formula & system & method & remark & Bader charge of Ir (ground state) [e] & Bader charge of Ir (with the core hole, counting its charge) [e] \\
\hline
Ir(111) slab with a p(2×2) array of O adatoms in threefold fcc positions (¼ monolayer) & surface Ir atom (bonded to 9 Ir, and to O of the adsorbate; 1.2 Å below the adsorbate-free surface's top heavy atom) beside intact adsorbed AlMe2(OiPr), coverage 0.98 per nm² & r²SCAN on r²SCAN+rVV10 geometries & at best metastable, as a reacted form is lower & 0.19 & 0.02 \\